HSE06, as a correction to r2SCAN predicts that the (101) surface of K4SeS (space group P4/mmm) has a HSE06 ionisation potential (IP) for the lowest-energy facet of 3.82 eV and a HSE06 electron affinity of 0.74 eV.

DFT (PBEsol) gives BiInO3 (space group R3c) a density of 8.61 g/cm³ and an energy relative to competing phases of 25 meV per atom.